Ga3Al2As2Sb3(1 0 0) surface (space group I-4m2), t_film = 6.3 Å by HSE (remark: doubtful: the cells may differ in a second way, such as a distortion that only some of them made, so their differences needn't come from the stated change) -> ionization potential (IP) 5.11 eV
RbGaSbH(11-20) surface (space group P3m1), t_film = 10.9 Å by GGA-PBEsol -> ionization potential (IP) 4.11 eV
MgHgSe2(0 1 0) surface (space group Cm), t_film = 6.4 Å by GGA-PBEsol -> ionization potential (IP) 5.67 eV
RbC(0 1 0) surface (space group Pnma), t_film = 11.7 Å by AM05 -> ionization potential (IP) 2.52 eV
AgBO2 (silver metaborate) (space group I-42d), (1 1 0) surface plane, t_film = 4.9 Å by r²SCAN -> ionization potential (IP) 5.54 eV
Ga3AlPAs3(11-20) surface (space group P3m1), t_film = 7.9 Å by AM05 -> ionization potential (IP) 5.21 eV
Ra2GeO4(0 0 1) surface (space group I4/mmm), t_film = 20.0 Å by HSE -> ionization potential (IP) 3.55 eV
HfZr2SiC4(11-20) surface (space group P3m1), t_film = 8.6 Å by r²SCAN -> ionization potential (IP) 3.35 eV